According to ωB97M(2)//PBE0-D3(BJ), the gas-phase reaction InH2(SiH3) → InH(SiH3) + H (remark: not checked against measurements) has a bond dissociation enthalpy at 298 K of 295.2 kJ/mol.
At the DFT (r2SCAN) level, layered hexagonal (held flat) Al0.75Sc0.25N with Ga on 16.7% of the cation sites (clamped to the wurtzite phase's (0001) plane at -3% biaxial strain, one quasi-random Al28Sc12Ga8N48 cell) (remark: not checked against measurements) shows an energy relative to the wurtzite film of 569.0 meV per formula unit.
According to DFT (PBEsol), oxygen-deficient Al-doped rutile TiO2 (2 Ti-site Al and 1 O vacancy in 16 f.u.) (single SQS, relaxed to zero stress, space group Cm, ideal rutile axes a ≤ b, single domain, 0 K, constant strain) (remark: the same calculation in r2SCAN+rVV10 missed its lab check; the cell is polar, so this may be a frozen ferroelectric's response; undoped rutile TiO2 comes out much too soft) has a mean static permittivity of 172, a static permittivity along a of 134, a static permittivity along b of 134 and a static permittivity along c of 247.
At the transition-state theory on optB88-vdW//r2SCAN+rVV10 level, (2,4-dimethylpentadienyl)(ethylcyclopentadienyl)ruthenium adsorbed on a full inhibitor layer of (dimethylamino)trimethylsilane (bound by SiMe3(NMe2) + H* → SiC3H9* + C2H7N; 2.8 per nm²), less one molecule per cell, on amorphous SiO2 with 4.1 OH/nm² (1.45 nm² supercell) (remark: not checked against measurements; one patch of a glass that a learned potential made; the slab has a lower form; with estimated vibrations) shows a Arrhenius activation energy of molecular desorption (250 °C) of 0.93 eV, a log10 of the rate constant of molecular desorption in s⁻¹ (150 °C) of 7.8, a log10 of the rate constant of molecular desorption in s⁻¹ (250 °C) of 9.9 and a log10 of the rate constant of molecular desorption in s⁻¹ (350 °C) of 11.3.
According to hybrid DFT (HSE06), Te on C's site in C (Fd-3m) (charge +2) (remark: from a small supercell, whose images affect the defect strongly) has an on-site force constant of Te (in any direction) of 61.3 eV/Å².
At the DFT (LDA) level, rutile TiO2 with 1 Ti replaced by Gd and 1 interstitial hydrogen in a supercell of 8 formula units (stress-free P1 phase, most stable arrangement tested, ideal rutile frame with a ≤ b, single-domain state at fixed strain and 0 K) (remark: the same calculation in r2SCAN+rVV10 missed its lab check; the cell is polar, so this may be a frozen ferroelectric's response; undoped rutile TiO2 comes out much too soft) shows a mean static permittivity of 59.2, a static permittivity along a of 50.9, a static permittivity along b of 57.4 and a static permittivity along c of 69.3.
At the rev-vdW-DF2 level, an adlayer of Cp on Sc/Si-terminated ScSi(010) (axes c < a < b) (surface cell area 1.16 nm²) shows a work function (0.9 per nm²) of 3.23 eV, a mean Bader charge per adsorbate (0.9 per nm²) of -0.72 e, a work function (1.7 per nm²) of 3.48 eV, a mean Bader charge per adsorbate (1.7 per nm²) of -0.71 e, a work function (2.6 per nm²) of 3.63 eV and a mean Bader charge per adsorbate (2.6 per nm²) of -0.71 e.
At the hybrid DFT (HSE06) level, BaSn3 (P63/mmc) (r2SCAN structure) shows a product ρλ of resistivity and mean free path (constant mean free path, along a) of 49.6 ×10⁻¹⁶ Ω m², a product ρλ of resistivity and mean free path (constant mean free path, along c) of 8.58 ×10⁻¹⁶ Ω m² and a product ρλ of resistivity and mean free path (constant mean free path, from the conductivity's mean over directions) of 19.1 ×10⁻¹⁶ Ω m².
According to r2SCAN ΔSCF on r2SCAN+rVV10 geometries, an F atom (bonded to N; one of 3 alike) of intact adsorbed NF3 on bare Mo(110) surface (at a coverage of 0.89/nm²) (remark: its lab check passed, but had no case like this; at best metastable, as a reacted form is lower) has a core-level F 1s binding energy (from the Fermi level, calibrated to one measured line) of 686.03 eV.
At the r2SCAN+rVV10 level, magnesium- and silicon-codoped wurtzite GaN, with 4.17% and 4.17% of cation sites occupied, respectively (no applied stress, one SQS realization with cell contents Ga44Mg2Si2N48) (remark: not checked against measurements) shows a lattice constant a of 3.173 Å and a lattice constant c of 5.165 Å.
At the ωB97M-V//ωB97X-D3(BJ) level, the gas-phase dissociation SnMe3(vinyl)⁺ → SnMe3 + C2H3⁺ (remark: not checked against measurements) shows a dissociation energy at 0 K of 3.20 eV.
At the HSE06 on r2SCAN geometries level, Sn dissolved interstitially in a-SiCN:H with 39% H (total cell charge 0, mean over cells of the lowest-energy site) (remark: not checked against measurements; the glass is a bond-switching model) shows a solution energy (against a free Sn atom) of -1.65 eV.
At the DFT (r2SCAN) level, a Ga atom (neighbours O at 1.84, 1.86 and 1.91 Å; H at 1.60 Å; nearest metal Ga at 2.84 Å; 1.6 Å from the defect) at an O vacancy holding one H (charge +1; as H on metal; the missing O was bonded to 1 In and 3 Ga; nearest metals Ga at 1.6 Å, Ga at 2.3 Å, In at 2.4 Å, Ga at 2.5 Å and Ga at 3.1 Å) in a-InGaZnO (In:Ga:Zn = 1:3:2) (remark: not checked against measurements; a learned potential made the glass; without the cell's charged background, about 0.2 eV higher per unit of positive charge; with the core hole its sign may differ) shows an initial-state Ga 1s binding-energy shift (relative to its element's mean in the defect-free film) of 0.35 eV and an initial-state Ga 1s binding-energy shift (relative to the same atom without the defect) of 0.20 eV.
At the DFT (r2SCAN) level, an O atom (bonded to 3 Ga at 1.90 to 1.98 Å) in Ga-Zn-O in the amorphous phase (Ga:Zn at. ratio 5:1) (defect-free, melt-quenched sample 2) (remark: such values missed their lab check; a learned potential made the glass) shows a quadrupole coupling C_Q of ¹⁷O of 5.86 MHz and a field-gradient asymmetry η of 0.26.
At the LAK on r2SCAN geometries level, an In atom (bonded to 5 O and 1 H; to 5 O without the defect; 1.82 Å from the defect) at an O vacancy holding two H (charge 0; as two H on metals; the missing O was bonded to 4 In; nearest metals In at 2.1 Å, In at 2.2 Å, In at 2.2 Å, In at 2.3 Å and Zn at 3.5 Å) in In-Zn-O in the amorphous phase (In:Zn at. ratio 1:1) (remark: such values missed their lab check, which had only other elements; a learned potential made the glass) shows a quadrupole coupling C_Q of ¹¹⁵In of 225 MHz.
According to CCSD(T)//ωB97X-D3(BJ), the gas-phase dissociative electron attachment e⁻ + InMe(NHMe) → In(NHMe) + CH3⁻ (remark: not checked against measurements) has a thermochemical threshold energy at 0 K of 0.72 eV.
At the RPBE//rev-vdW-DF2 level, AlCl adsorbed on the Ni(111) surface (remark: the same calculation in rev-vdW-DF2 missed its lab check on binding energies) shows a harmonic free energy of adsorption at 10 Pa (200 °C) of -1.33 eV, a harmonic free energy of adsorption at 10 Pa (300 °C) of -1.10 eV and a harmonic free energy of adsorption at 10 Pa (400 °C) of -0.87 eV.
According to ωB97M-V//ωB97X-D3(BJ), the reaction SnCl3Br(g) → SnCl3(g) + Br(g) (remark: not checked against measurements) has a bond dissociation energy at 0 K of 2.95 eV.
According to DFT (r2SCAN), slip by 1/2[1-10] on (111) in NiSi2 (Fm-3m) (between atomic planes 1.58 Å apart, under 2% tensile biaxial strain in the plane) (remark: not checked against measurements) has a unstable stacking fault energy (relaxed only along the normal) of 1102 mJ/m², a fraction of the slip at the energy's maximum (relaxed only along the normal) of 0.5 and a greatest restoring stress (relaxed only along the normal) of 12.95 GPa.
At the DFT (r2SCAN) level, substitutional N on the O site (NO) in monoclinic HfO2 (No. 14) (O site with 3 Hf ligands, mean bond length 2.08 Å, net spin moment 0 μB when the charge is +1 and 1 μB when it is 0) (remark: one charge is never the lowest (negative U); a lower electronic state was found; one vibration describes it poorly; from an extrapolated curve; such values missed their lab check) shows a Huang Rhys factor (charge 0, from the geometry of charge +1) of 110.
At the DFT (r2SCAN) level, a Hf vacancy complexed with H at an interstitial site (V_Hf–H_i) in ZrHfO4 (No. 7) (ordered alloy, ground-state structure in each charge state) (remark: not checked against measurements) shows a lowest principal value of the elastic dipole (positive if it expands the crystal) (charge -1, Fermi level at the valence band top) of -2.1 eV, a middle principal value of the elastic dipole (positive if it expands the crystal) (charge -1, Fermi level at the valence band top) of 7.7 eV and a highest principal value of the elastic dipole (positive if it expands the crystal) (charge -1, Fermi level at the valence band top) of 14.2 eV.
According to HSE06 on r2SCAN+rVV10 geometries, polar o-HfO2 with 3.12% of the cations replaced by Sr and 1.56% of the O sites left vacant as compensation ((111) layer, -3% biaxial strain, one quasi-random Hf31SrO63 structure, lowest polarization-inversion path found with no constraint on the path, 32 formula units) (remark: not checked against measurements; the path passes a structure below both polar states) has a switching barrier of 23.3 meV per formula unit.
At the hybrid DFT (HSE06) level, hexagonal TaB2 (remark: not checked against measurements) shows a ballistic conductance per area (across the (0001) plane) of 1.32 ×10¹⁵ S/m², a ballistic conductance per area (across the (10-10) plane) of 1.29 ×10¹⁵ S/m², a ballistic conductance per area (across the (11-20) plane) of 1.31 ×10¹⁵ S/m², a ballistic conductance per area (across the (10-11) plane) of 1.30 ×10¹⁵ S/m² and a ballistic conductance per area (mean over all planes) of 1.30 ×10¹⁵ S/m².
According to HSE06 on r2SCAN geometries, a Ga atom (bonded to 5 O at 1.89 to 1.99 Å) in a-InGaZnO (In:Ga:Zn = 5:1:6) (defect-free, melt-quenched sample 3) (remark: such values missed their lab check; a learned potential made the glass; the sign means little, as η is near 1) has a quadrupole coupling C_Q of ⁷¹Ga of -13.0 MHz.